First-principles data

| Crystal | System | Theory | Remark | ²⁷Al isotropic hyperfine coupling constant [MHz] | Axial part b of the aluminum-27 hyperfine interaction (A∥ = A_iso + 2b) [MHz] |
|---|---|---|---|---|---|
| alpha-Al2O3 | substitutional Os on the Al site, charge +2, spin 3/2, about C3 symmetry, nucleus: Al with 6 O at 1.80 to 2.07 Å, 2.9 Å from the atom with the most spin, mean of 3 alike | DD-PBE0 on HSE06 geometries | the isotropic part lacks core polarization | 5.50 | 0.94 |
| 2H-AlN | substitutional C on the N site neighboring substitutional Sc on the Al site, charge 0, spin 1/2, about C3v symmetry, nucleus: Al with 3 N at 1.88 to 1.90 Å and 1 C at 1.95 Å, 1.95 Å from the atom with the most spin, mean of 3 alike | r2SCAN on HSE06 geometries | the isotropic part lacks core polarization | -28.5 | 1.39 |